Calculated properties

Formula  Space group  Functional  low-frequency dielectric constant  measured
BaCaPdO$_3$  C2/m  r²SCAN  16.4  -
EuPSe$_3$  P2$_1$/c  r2SCAN+rVV10 and HSE06  9.3  -
PrLuSe$_3$  Cmcm  r2SCAN and r2SCAN+rVV10  17.4  -
LiNiPO4  Cmcm  r2SCAN+U and HSE06  8.4  LiNiPO4 (Pnma): static permittivity = 5.18 (ceramic, microwave frequency, sintered at 825 C, over 95% dense)
Ba$_2$Fe$_2$Ti$_4$O$_{13}$  C2/m  r2SCAN+U and HSE06  31.1  -
La$_4$N$_2$TeSe$_2$  C2/m  r2SCAN and r2SCAN+rVV10  17.5  -
LiInMo$_3$O$_8$  P3m1  r2SCAN+U  13.4  -
Ca$_2$AsI  R$\bar{3}$m  r2SCAN and r2SCAN+rVV10  11.2  -
Ca$_2$Al$_2$Sn$_2$O$_9$  Pbcn  r²SCAN  9.5  -
CaLaAlO$_4$  I4mm  r²SCAN  21.4  -
CaAgTeF  P4/nmm  r²SCAN  15.9  -
CaCuF5  C2/c  r2SCAN and HSE06  6.4  -